DFT results

Ag [Im-3m] by EAM (force field) → total-energy difference E − E_R-3m 32.10 meV/atom